Computed values

O interstitial near the amorphous HfO2/amorphous InGa3Zn2O8 interface (distance to interface 1 = 0.7 Å, in a-HfO2, CN(O) = 1 at q = +2, CN(Hf) = 2 and CN(Zn) = 2 at q = -2) was studied in HISS (remark: one site in one model; includes a wider rearrangement of the stack; not converged with the cell's size; the same calculation in HSE06 missed its lab check), where its effective correlation energy U (negative for negative-U behavior), charge state -1 equals -0.83 eV.

Within r²SCAN, O at an interstitial site in amorphous In-Ga-Zn oxide (In:Ga:Zn = 3:1:2 at. ratio) (site hosting a peroxo group at defect charge 0, one O having Zn and In neighbors at 1.93 and 2.44 Å respectively, its partner three In at 2.27, 2.31 and 2.32 Å) (remark: a learned potential made the glass; not checked against measurements, and a related check on crystals missed; a single hole may be bound too weakly; one site in one model; includes a lasting rearrangement of the glass; a lower form of another sort isn't counted; the holes would rather be in the valence band) is found to have an effective U of the defect of -0.74 eV.

aluminum substituting for zirconium near the interface of amorphous ZrO2 on amorphous Al2O3 (at a depth of 4.7 Å in amorphous ZrO2 from interface 1, 6-fold coordinated by O) was studied in HISS (remark: one site in one model; involves a charge at which the stack's own anions bond to each other; not converged with the cell's size; the same calculation in HSE06 missed its lab check), where its effective correlation energy U (negative for negative-U behavior), charge state 0 equals -0.69 eV.

Within HSE06, V_O near the interface of nitrided SiO2 on Si(110) (at a depth of 3.4 Å in amorphous SiO2 from interface 1, 2-fold coordinated by Si) (remark: one site in one model; this method missed its lab check) is found to have an effective correlation energy U (negative for negative-U behavior), charge state +1 of -1.50 eV.

the Ga vacancy near the interface between Al2O3 and Ga-terminated GaAs(001) (site 3.2 Å inside GaAs from interface 1, where the upper (001) face of GaAs, terminated by cations, meets Al2O3, with 4 As nearest neighbours) was studied in r²SCAN (remark: one site in one model; includes a wider rearrangement of the stack; not converged with the cell's size; the same calculation in HSE06 missed its lab check), where its effective correlation energy U (negative for negative-U behavior), charge state -1 equals 0.06 eV and its effective correlation energy U (negative for negative-U behavior), charge state -2 equals -0.19 eV.

zinc substituting for aluminum near the interface of amorphous Al2O3 on amorphous InGa3Zn2O8 (at a depth of 1.3 Å in amorphous Al2O3 from interface 2, 4-fold coordinated by O) was studied in TASK (remark: one site in one model; involves a charge at which the stack's own anions bond to each other; a charge may be bound only by the small cell; the same calculation in HSE06 missed its lab check), where its effective correlation energy U (negative for negative-U behavior), charge state 0 equals 0.94 eV.

Within TASK, Ga vacancy near the interface of coherently strained Al0.25Ga0.75N on GaN(0001) (depth 6.2 Å in GaN, interface 1 = Ga-polar (0001) GaN meeting Al0.25Ga0.75N, 4 N nearest neighbours) (remark: one site in one model; the defect moves or rebonds away from this site; a broken-symmetry spin state; the same calculation in HSE06 missed its lab check) is found to have an effective correlation energy U (negative for negative-U behavior), charge state +2 of -0.75 eV and an effective correlation energy U (negative for negative-U behavior), charge state +1 of 0.39 eV.

Within TASK, a Ge vacancy near the interface of SiO2 on Si0.75Ge0.25(001) strained to Si (4.7 Å into the Si0.75Ge0.25 from interface 2, at a site bonded to 1 Ge + 3 Si) (remark: one site in one model; a nearby site is lower; a lower state of another sort isn't counted; the same calculation in HSE06 missed its lab check) is found to have an effective correlation energy U (negative for negative-U behavior), charge state +1 of 0.36 eV.

Within r²SCAN, arsenic vacancy near the Al2O3/In0.5Ga0.5As(110) interface (9.1 Å deep in In0.5Ga0.5As, measured from interface 2 (lower (110) face of In0.5Ga0.5As against Al2O3), 2 Ga + 2 In neighbours) (remark: one site in one model; the same calculation in HSE06 missed its lab check) is found to have an effective correlation energy U (negative for negative-U behavior), charge state +2 of -0.48 eV, an effective correlation energy U (negative for negative-U behavior), charge state +1 of 1.26 eV, an effective correlation energy U (negative for negative-U behavior), charge state 0 of -0.24 eV and an effective correlation energy U (negative for negative-U behavior), charge state -1 of 0.61 eV.

nitrogen substituting for oxygen near the interface of amorphous Al2O3 on amorphous InGaZn4O7 (at a depth of 1.0 Å in amorphous InGaZn4O7 from interface 1, with 1 Al, 2 Ga and 1 Zn nearest neighbors) was studied in TASK (remark: one site in one model; a nearby site is lower; a lower state of another sort isn't counted; includes a wider rearrangement of the stack; not converged with the cell's size; an unsure charge correction; the same calculation in HSE06 missed its lab check), where its effective correlation energy U (negative for negative-U behavior), charge state +4 equals -1.68 eV.

Within TASK, an N vacancy near the interface of Si3N4 on Si(111) (1.2 Å into the amorphous Si3N4 from interface 1, at a site bonded to 3 Si) (remark: one site in one model; the defect moves or rebonds away from this site; the same calculation in HSE06 missed its lab check) is found to have an effective correlation energy U (negative for negative-U behavior), charge state 0 of -1.63 eV.

N on O's site near the interface of amorphous Al2O3 on amorphous InGaZnO4 (0.4 Å into the amorphous Al2O3 from interface 2, at a site bonded to 2 Al + 2 In) was studied in HISS (remark: one site in one model; includes a wider rearrangement of the stack; not converged with the cell's size; an unsure charge correction; the same calculation in HSE06 missed its lab check), where its effective correlation energy U (negative for negative-U behavior), charge state +4 equals 1.22 eV and its effective correlation energy U (negative for negative-U behavior), charge state +3 equals -0.84 eV.

Within HISS, C interstitial (C_i) near the interface, nitrided SiO2 on 4H-SiC polar faces (5.5 Å into the amorphous SiO2 from interface 1, the Si face, (0001), of 4H-SiC against nitrided SiO2, bonded to 1 O + 1 Si at charge +2, bonded to 1 O + 2 Si at charge -1) (remark: one site in one model; includes a wider rearrangement of the stack; the same calculation in HSE06 missed its lab check) is found to have an effective correlation energy U (negative for negative-U behavior), charge state +1 of -0.45 eV.

a Ge vacancy near the GeO2/Ge(001) interface (d = 2.1 Å into Ge from interface 1, 4 bonded Ge neighbours) was studied in HISS (remark: one site in one model; the defect moves or rebonds away from this site; includes a wider rearrangement of the stack; not converged with the cell's size; the same calculation in HSE06 missed its lab check), where its effective correlation energy U (negative for negative-U behavior), charge state -1 equals 0.34 eV and its effective correlation energy U (negative for negative-U behavior), charge state -2 equals 1.23 eV.

Within r²SCAN, N on O's site near the interface of SiO2 on the polar faces of Al0.25Ga0.75N (5.5 Å into the amorphous SiO2 from interface 2, the N face, (000-1), of Al0.25Ga0.75N against SiO2, at a site bonded to 2 Si) (remark: one site in one model; not converged with the cell's size; the same calculation in HSE06 missed its lab check) is found to have an effective correlation energy U (negative for negative-U behavior), charge state +1 of 0.92 eV.

Within HSE06, an N vacancy near the interface of Si3N4 on the polar faces of Al0.25Ga0.75N (distance into Al0.25Ga0.75N from interface 1 of 1.4 Å, interface 1 being the metal-polar (0001) face of Al0.25Ga0.75N against Si3N4, neighbours 4 Ga) (remark: one site in one model; this method missed its lab check) is found to have an effective correlation energy U (negative for negative-U behavior), charge state +2 of -0.19 eV, an effective correlation energy U (negative for negative-U behavior), charge state +1 of 2.71 eV and an effective correlation energy U (negative for negative-U behavior), charge state 0 of 0.22 eV.

interstitial H near the interface of Al2O3 on Ge(001) (2.2 Å into the Ge from interface 2, the lower (001) face of Ge against Al2O3, bonded to 1 O at charge +1, bonded to 1 Ge at charge -1) was studied in HISS (remark: one site in one model; its depth differs with its charge; the same calculation in HSE06 missed its lab check), where its effective correlation energy U (negative for negative-U behavior), charge state 0 equals -1.41 eV.

Within HISS, H interstitial near the amorphous La2O3/amorphous HfO2 interface (distance to interface 1 = 0.7 Å, in a-La2O3, CN(O) = 1 at q = +1, CN(Hf) = 1 and CN(La) = 2 at q = -1) (remark: one site in one model; not converged with the cell's size; its depth differs with its charge; the same calculation in HSE06 missed its lab check) is found to have an effective correlation energy U (negative for negative-U behavior), charge state 0 of -3.77 eV.

V_Ga near the interface of SiO2 with the (1-100) face of GaN (3.4 Å deep in GaN, measured from interface 2, 4-fold coordinated by N) was studied in HISS (remark: one site in one model; the same calculation in HSE06 missed its lab check), where its effective correlation energy U (negative for negative-U behavior), charge state -1 equals 0.48 eV and its effective correlation energy U (negative for negative-U behavior), charge state -2 equals 0.78 eV.

Within r²SCAN+rVV10, an O vacancy near the interface of a-Al2O3 on ML MoS2 (at a depth of 2.6 Å in amorphous Al2O3 from interface 2, 3-fold coordinated by Al) (remark: one site in one model; a nearby site is lower; a lower state of another sort isn't counted; not converged with the cell's size; a lower structure may be missing; the same calculation in HSE06 missed its lab check) is found to have an effective correlation energy U (negative for negative-U behavior), charge state +1 of 0.44 eV.

Within HSE06, O interstitial near the amorphous HfO2/amorphous Al2O3 interface (5.5 Å from interface 1 in a-Al2O3, coordinated by 1 Al and 1 O in the +1 charge state and by 3 Al in the -2 charge state) (remark: one site in one model; not converged with the cell's size; this method missed its lab check) is found to have an effective correlation energy U (negative for negative-U behavior), charge state -1 of -0.10 eV.

Within DD-PBE0, O interstitial in an amorphous In-Ga mixed oxide (In:Ga = 1:1 by moles of metal) (where the defect of charge 0 is a peroxide species, first O coordinated to Ga at 1.91 Å and In at 2.38 Å, second to In at 2.12 and 2.13 Å) (remark: a learned potential made the glass; not checked against measurements, and a related check on crystals missed; a single hole may be bound too weakly; one site in one model) is found to have an effective U of the defect of -0.84 eV.